Simulation summary

formula	space group	measured	functional	result
SiO2	Pm-3m	SiO2 (amorphous, fused quartz glass): density = 2.2 g/cm³ (293 K); SiO2 (phase not stated): cohesive energy = 1864.9 kJ/mol (standard enthalpy of atomization)	r²SCAN	energy above hull (E_hull) 25 meV atom⁻¹; cohesive energy (E_coh) 6.45 eV/atom; theoretical density 1.42 g/cm^3
TaAuZn	P4/nmm, #129	-	r²SCAN	ε1 at 633 nm -11; imaginary permittivity ε″ at 633 nm 24
B-type Lu2Si2O7	-	Lu2Si2O7 (C2/m): refractive index = 1.74 (Ce-doped)	r²SCAN shifted to the HSE06 gap	RI (long-wavelength limit) 1.79; electronic contribution to the dielectric constant 3.22; n at 589 nm 1.81; static electronic birefringence 0.028; birefringence at 589 nm 0.029; constringence 67
CsAcO2	P6_3/mmc, #194	-	r²SCAN	basal-plane hole effective mass 2.4 m₀; hole effective mass along [001] 8.1 m₀